one NH3 molecule on free-standing nanoporous graphene (a C10 unit of two fused rings removed, 8 edge atoms each passivated by one H) by HSE06-D3(BJ) on r2SCAN+rVV10 geometries (remark: r2SCAN+rVV10 missed its lab check on the few such cases measured; partly strain, at r2SCAN+rVV10's lattice constant) -> saddle-point energy for passage through the sheet, referenced to the gas phase 0.205 eV, permeation barrier height E(TS) − E(physisorbed) 0.54 eV
one N2 molecule on free-standing monolayer h-BN with a four-atom hole (one N and its three neighbours) whose 6 rim atoms are replaced by O by rev-vdW-DF2 on r2SCAN+rVV10 geometries (remark: r2SCAN+rVV10 missed its lab check on the few such cases measured; partly strain, at r2SCAN+rVV10's lattice constant) -> saddle-point energy for passage through the sheet, referenced to the gas phase 0.87 eV, permeation barrier height E(TS) − E(physisorbed) 1.01 eV